Calculated properties

the gas-phase reaction Al(C2H5)2(MeCp) → AlH(C2H5)(MeCp) + C2H4; RPBE//PBE0-D3(BJ) (remark: the same calculation in ωB97M-V missed its lab check); reaction enthalpy at 298 K 80.3 kJ/mol
Ti(C2H5)I3* + H* -> TiI3* + C2H6* step on the Al-terminated Al3Ti(110) slab; r2SCAN+rVV10//rev-vdW-DF2 (remark: the same calculation in rev-vdW-DF2 missed its lab check; may include the slab's own magnetism); activation barrier from the separately adsorbed reactants 1.01 eV